{"formula": "Ti2Mo2Ru", "sg": "I4/mmm", "xc": "DFT-PBEsol", "wavenumber of the lowest-lying optical phonon at the Brillouin zone centre (negative if imaginary) [1/cm]": 126.4}
{"formula": "KZrTe2", "case": "(11-20)-cut slab, ~8 Å thick, indexed on the ordered crystal's axes, outermost K replaced by Rb", "xc": "vdW-DF-C09", "density of states within about 0.2 eV of the Fermi energy [states/eV per atom]": 0.582}
{"formula": "Sn2Zr3Se8", "sg": "C2/m", "xc": "DFT-r2SCAN", "enthalpy of formation [eV/atom]": -1.17}
{"formula": "LaY5Al4", "sg": "P4/mmm", "case": "(110) face, 10.0 Å thick film", "xc": "DFT-r2SCAN", "remark": "doubtful", "density of states within about 0.2 eV of the Fermi energy [states/eV per atom]": 0.738}
{"formula": "MnCoGe", "sg": "P6_3/mmc", "case": "(10-10) face, 7.0 Å thick film", "xc": "PET-OMat-S (machine-learned potential)", "E_surf [J/m^2]": 1.79}
{"formula": "MgCdHgS3", "sg": "Imm2", "xc": "DFT-HSE06", "lattice parameter a [angstrom]": 4.131, "length of lattice vector b [angstrom]": 4.132, "c-axis lattice parameter [angstrom]": 17.34, "density ρ [g/cm3]": 4.866, "average nearest-neighbor distance ⟨dNN⟩ [angstrom]": 2.504, "shortest interatomic distance d_min [angstrom]": 2.458}
{"formula": "Co3Pt", "sg": "I4/mmm", "xc": "MEAM (force field)", "wavenumber of the lowest-lying optical phonon at the Brillouin zone centre (negative if imaginary) [1/cm]": 103.6}
{"formula": "Ti3Ru4Al", "sg": "I4/mmm", "case": "(100) surface, 6.4 Å film", "xc": "DFT-PBEsol", "E_vac − EF [eV]": 4.67}
{"formula": "La2Cu8AlIn", "sg": "Immm", "xc": "SevenNet-0 (machine-learned potential)", "enthalpy of formation [eV/atom]": -0.25}
{"formula": "monoclinic GaTe", "sg": "C2/m", "case": "Sn_Te defect (site 3 of 3), 1 out of 18", "xc": "DFT (LDA)", "remark": "doubtful: it includes the strain energy of another functional's geometry", "substitution energy E_sub [eV]": 2.01}
{"formula": "BSeS", "sg": "P-1", "xc": "rVV10", "mh* (harmonic average over directions) [mₑ]": 0.732}
{"formula": "TiVRuSn", "sg": "F-43m", "case": "(110) face, 4.4 Å thick film", "xc": "DFT-r2SCAN", "E_surf [J/m^2]": 1.86}
{"formula": "Mn2Rh3Ge", "sg": "Cmmm", "xc": "DFT-PBEsol", "theoretical band gap Eg [eV]": 0.00}
{"formula": "TiSi4C5", "sg": "Cm", "case": "V_Si^0 defect (site 4 of 4), 30 atoms per supercell", "xc": "DFT-r2SCAN", "net spin magnetic moment per cell [Bohr magnetons]": 2, "maximum spin magnetic moment on a single atom [Bohr magnetons]": 0.316}
{"formula": "In", "sg": "P6_3/m", "case": "Pb_In defect (8-fold site), 1 out of 24", "xc": "DFT-PBEsol", "substitution energy E_sub [eV]": 0.07}
{"formula": "Pt5SSe5Te4", "sg": "P3m1", "case": "P_Se defect (site 2 of 5), 1 out of 15", "xc": "HSE06+D3(BJ)", "density of states within about 0.4 eV of the Fermi energy [states/eV per atom]": 0.217}
{"formula": "Na3LiH4Se4", "sg": "P2", "xc": "DFT-PBEsol", "compression modulus [GPa]": 13}
{"formula": "W3Mo3Al2", "sg": "R32", "case": "(10-10) face, 10.1 Å thick film", "xc": "HISS", "theoretical band gap Eg [eV]": 0.00}
{"formula": "Cs2Br2Cl3F", "sg": "P3m1", "xc": "DFT-PBEsol", "theoretical band gap Eg [eV]": 2.55}
{"formula": "Cu10Sn5Te13I2", "sg": "Cm", "case": "mid pair", "xc": "DFT-PBEsol", "remark": "doubtful: the average over energy may be far from the value at the Fermi level itself, and can even change the other way", "density of states within about 0.4 eV of the Fermi energy [states/eV per atom]": 0.230}
{"formula": "Ti3GaC", "sg": "C2/m", "case": "(110) face, 8.9 Å thick film", "xc": "DFT-r2SCAN", "E_vac − EF [eV]": 2.97}
{"formula": "W3Mo5", "sg": "P4mm", "case": "W_Mo^0 defect (site 1 of 4), 32-atom supercell, W-rich conditions", "xc": "DFT-PBEsol", "formation energy E_f [eV]": 0.00}
{"formula": "Sr2AgO2Br", "sg": "R-3m", "xc": "DFT-r2SCAN", "theoretical minimum vertical band gap [eV]": 3.479}
{"formula": "VAu7Cu8", "sg": "Fmmm", "case": "near configuration", "xc": "HISS", "remark": "doubtful: it includes the strain energy of another functional's geometry", "E_int of the pair (< 0 for attraction) [eV]": 2.970}